First-principles data

Calculations on Al on Zn's site in Zn3BeO4 in Pmn21 (site 4b at 0.25 0.33 0.5, in the growth that favours it most) with r2SCAN with HSE06 band edges (remark: further charges may be stable) yield a defect formation energy with E_F halfway between the VBM and CBM of -0.67 eV. Calculations on TlCoIrCl6 in C2 with r2SCAN+U+rVV10 yield a principal EFG component V_zz at the Ir site of 1.71 ×10²¹ V/m², an Ir quadrupolar asymmetry parameter η_Q of 0.00, a magnitude of the Ir quadrupole coupling constant of 33.7 MHz and a highest Ir NQR frequency of 16.9 MHz. With DFT-r2SCAN, we obtain for cubic Zn4P6N12Se in I-43m a polaron-renormalised hole mass of 8.4 m_0. With r2SCAN + spin-orbit coupling, we obtain for tetragonal MnCo3Ga4 in P4/mmm a magnetocrystalline anisotropy constant of -0.13 MJ/m³ and a magnetocrystalline anisotropy (MCA) of -0.020 meV per magnetic atom. Calculations on La6PtAg5 in Cmmm with DFT-r2SCAN yield a principal EFG component V_zz at the Pt site of 4.24 ×10²¹ V/m² and a Pt quadrupolar asymmetry parameter η_Q of 0.83. Calculations on trigonal Hg2ZnS3 in P3m1 with DFT-r2SCAN yield a polaron-renormalised hole mass of 0.81 m_0. Calculations on free holes in orthorhombic Sc2Pt3Si2 in Pbam with r2SCAN + spin-orbit coupling (remark: The undoped crystal's own electrons and holes change the coefficient by 10 μV/K or more up to 10²¹ per cm³ at 300 K, up to 10²¹ at 600 K and up to 10²¹ at 900 K, and the second set's often at heavier doping and lower temperature too. Those values hang on the overlap, and on giving electrons and holes the same relaxation time. HSE06 gives these bands no gap) yield an absolute Seebeck coefficient S(T = 300 K) at doping level N = 1e+18 cm⁻³ of 9 μV/K, an absolute Seebeck coefficient S(T = 300 K) at doping level N = 1e+19 cm⁻³ of 9 μV/K, an absolute Seebeck coefficient S(T = 300 K) at doping level N = 1e+20 cm⁻³ of 9 μV/K and an absolute Seebeck coefficient S(T = 300 K) at doping level N = 1e+21 cm⁻³ of 8 μV/K. Calculations on low-temperature monoclinic barium bismuth oxide in P2_1/c with r2SCAN + spin-orbit coupling (remark: The undoped crystal's own electrons and holes change the coefficient by 10 μV/K or more up to 10¹⁸ per cm³ at 300 K, up to 10²⁰ at 600 K and up to 10²⁰ at 900 K, and the second set's often at heavier doping and lower temperature too. Those values, of which some even have their sign reversed, hang on the gap, and on giving electrons and holes the same relaxation time. r2SCAN usually makes a gap too narrow. HSE06 gives these bands a gap of 0.60 eV) yield a S (undoped, second-best conducting axis, 900 K) of -6 μV/K. Calculations on Fd-3m NdPt2(100) on I-42d ZnSnAs2(100) with r2SCAN+rVV10 yield an interface dipole potential of -1.13 eV. Calculations on monoclinic K3AuS13 in P2/c with r2SCAN+rVV10 yield a principal EFG component V_zz at the Au site of 19.1 ×10²¹ V/m², an Au quadrupolar asymmetry parameter η_Q of 0.07, a magnitude of the Au quadrupole coupling constant of 253 MHz and a highest Au NQR frequency of 127 MHz. Calculations on the C–O complex (C_N–O_N) in sinoite (disilicon dinitride oxide) with DFT-r2SCAN (remark: C_N–O_N(0) is lower with its parts further apart) yield a pair binding energy (isolated defects minus complex) for C_N^{-1} + O_N^{+1} → (C_N–O_N)^{0} of 0.94 eV. With r2SCAN+rVV10, we obtain for tetragonal Ag2HgSiTe4 in I-42m a principal EFG component V_zz at the Hg site of 12.0 ×10²¹ V/m², a Hg quadrupolar asymmetry parameter η_Q of 0.00, a magnitude of the Hg quadrupole coupling constant of 112 MHz and a highest Hg NQR frequency of 56.0 MHz. Calculations on a S vacancy in vysotskite (palladium monosulfide) in P4_2/m with DFT-HSE06 (remark: further charges may be stable) yield a (+2/+1) thermodynamic transition level above the valence band edge of 0.39 eV, a (+2/+1) thermodynamic transition level below the conduction band edge of 0.46 eV, a (+1/0) thermodynamic transition level above the valence band edge of 0.62 eV and a (+1/0) thermodynamic transition level below the conduction band edge of 0.24 eV. With r2SCAN+U, we obtain for tetragonal Y2MnO4(AsO4) in I-4m2 a root-mean-square displacement of yttrium along the c axis at 298 K of 0.059 Å, a u_rms of Y perpendicular to c at 298 K of 0.071 Å, a root-mean-square displacement of manganese along the c axis at 298 K of 0.055 Å, a u_rms of Mn perpendicular to c at 298 K of 0.070 Å, a root-mean-square displacement of arsenic along the c axis at 298 K of 0.053 Å and a u_rms of As perpendicular to c at 298 K of 0.068 Å. With DFT-r2SCAN, we obtain for monoclinic Ba4Mg3Zn2 in C2/m a principal EFG component V_zz at the Zn site of 1.36 ×10²¹ V/m², a Zn quadrupolar asymmetry parameter η_Q of 0.35, a magnitude of the Zn quadrupole coupling constant of 4.03 MHz and a highest Zn NQR frequency of 1.18 MHz. Calculations on cubic NaAu3Ge in Pa-3 with DFT-r2SCAN yield a principal EFG component V_zz at the Au site of -18.4 ×10²¹ V/m² and an Au quadrupolar asymmetry parameter η_Q of 0.36. With r2SCAN with HSE06 band edges, we obtain for interstitial W in YWN3 in C2/c (remark: further charges may be stable) a (+6/+4) thermodynamic transition level above the valence band edge of 0.94 eV. Calculations on trigonal CaLaN in P3m1 with r2SCAN+rVV10 yield a calculated electronic band gap of 0.37 eV. Calculations on orthorhombic Ti6TaFe5 in Immm with r2SCAN + spin-orbit coupling yield a magnetocrystalline anisotropy constant of 0.49 MJ/m³, a magnetocrystalline anisotropy (MCA) of 0.10 meV per magnetic atom, an anisotropy field of 4.5 T, a dimensionless magnetic hardness (κ) of 2.86 and a theoretical limit of the magnetic energy product (BH)_max of 15 kJ/m³. With HSE06 + spin-orbit coupling, we obtain for free holes in triclinic C6H8AgIN2 in P-1 an absolute Seebeck coefficient S(T = 300 K) at doping level N = 1e+21 cm⁻³ of 17 μV/K. Calculations on monoclinic K2CrF8 in C2/m with DFT-r2SCAN yield a density of states effective mass for electrons of 19 m_0, a conduction band effective density of states N_c at room temperature of 2e+21 cm⁻³, an energy separation to the next conduction band of the same spin of 0.00 eV, an opposite-spin CB edge relative to the overall CB minimum of 0.78 eV, a hole eff. mass of 29 m_0 and a density-of-states mass m_d* for holes of 14 m_0. With DFT-r2SCAN, we obtain for orthorhombic Ti2VGa3 in Immm an AFM–PM transition temperature T_N of 225 K. Calculations on gold-197 Mössbauer spectra of tetragonal PtCu2Au in P4/mmm with DFT-r2SCAN yield an electric quadrupole splitting at the gold nucleus of 0.77 mm/s, a principal EFG component V_zz at the Au site of 7.29 ×10²¹ V/m² and an Au quadrupolar asymmetry parameter η_Q of 0.00. Calculations on trigonal MnTi2S6 in P-3m1 with r2SCAN + spin-orbit coupling yield a magnetocrystalline anisotropy constant of -0.073 MJ/m³ and a magnetocrystalline anisotropy (MCA) of -0.077 meV per magnetic atom. Calculations on monoclinic Co2Pd8Pt in C2/m with r2SCAN + spin-orbit coupling yield a μ_orb of Co (spins ∥ [0.31 0 1]) of 0.096 μB and a μ_orb of Pt (spins ∥ [0.31 0 1]) of 0.096 μB. With r2SCAN+rVV10, we obtain for Cu2IrCl8 in P-1 a calculated energy gap E_g in the insulating spin channel of 2.52 eV. With DFT-r2SCAN, we obtain for a film of Zr5Pb3 on 4H-SiC(0001) an energy per unit interface area of 0.96 J/m2. With r2SCAN+rVV10, we obtain for gold-197 Mössbauer spectra of orthorhombic Cs2AuF in Pnma an electric quadrupole splitting at the gold nucleus of -0.29 mm/s, a principal EFG component V_zz at the Au site of -2.65 ×10²¹ V/m² and an Au quadrupolar asymmetry parameter η_Q of 0.49. With G₀W₀@r2SCAN, plus r2SCAN's shift by spin-orbit coupling, we obtain for La2Ti2O7 in P21 (on the r2SCAN structure) a calculated smallest valence-to-conduction band separation at the same k-point of 4.62 eV. In experiments on it, the optical gap is 4.0 eV. With r2SCAN + spin-orbit coupling, we obtain for mobile electrons in orthorhombic TaPtTe5 in Cmcm (remark: The undoped crystal's own electrons and holes change the coefficient by 10 μV/K or more up to 10²⁰ per cm³ at 300 K, up to 10²⁰ at 600 K and up to 10²¹ at 900 K, and the second set's often at heavier doping and lower temperature too. Those values, of which some even have their sign reversed, hang on the overlap, and on giving electrons and holes the same relaxation time. r2SCAN can close a real gap) an absolute Seebeck coefficient S(T = 300 K) at doping level N = 1e+18 cm⁻³ of 3 μV/K, an absolute Seebeck coefficient S(T = 300 K) at doping level N = 1e+19 cm⁻³ of 3 μV/K and an absolute Seebeck coefficient S(T = 300 K) at doping level N = 1e+20 cm⁻³ of 3 μV/K. With r2SCAN with HSE06 band edges, we obtain for a film of TiSi2 on InGaAs2(110) (remark: this method failed a lab check: a barrier's change between two contacts on one III–V crystal; this method failed a lab check: a barrier's change between two nitrides or other such compounds on Si or Ge) a Schottky barrier Φ_n of -0.14 eV and a Schottky barrier Φ_p of 0.66 eV. With r2SCAN with HSE06 band edges, we obtain for Mo on the vanadium site in monoclinic Sr2VN3 in C2/c (remark: further charges may be stable) a (+1/0) thermodynamic transition level below the conduction band edge of 0.16 eV.